First-principles data

| Compound | Symmetry | Theory | Formation energy from the elements [eV atom⁻¹] |
|---|---|---|---|
| Be2MoB | R-3m | DFT (PBE) | -0.05 |
| LiBaInSb2 | I-4m2 | r2SCAN+rVV10 | -0.83 |
| NiBO3 | R-3 | r2SCAN+U | -1.77 |
| GdNiSi | Pnma | DFT (PBE) | -0.78 |
| MnBe3O4 | P-43m | r2SCAN+U | -2.56 |
| double perovskite MoCaSr2O6 | - | r2SCAN meta-GGA | -2.93 |
| PaPo2 | P4/nmm | r2SCAN+rVV10 | -0.52 |
| WCu2S4 | P-42c | r2SCAN meta-GGA | -0.55 |
| TlMnO4H3 | P-1 | r2SCAN+U+rVV10 | -1.24 |
| Ir3Mo | Pm-3m | DFT (PBE) | -0.27 |
| ScMnPd2 | P42/mmc | r2SCAN meta-GGA | -0.69 |
| ZnCu2Na2Se3 | P6_3mc | r2SCAN meta-GGA | -0.75 |
| P3H5F10 | P1 | r2SCAN+D4 | -1.90 |
| ReCaSr2O6 | P2_1/c | r2SCAN meta-GGA | -2.76 |
| LiCaYF6 | C2/c | r2SCAN meta-GGA | -4.08 |
| BaBi2F8 | P1 | DFT (PBE) | -2.80 |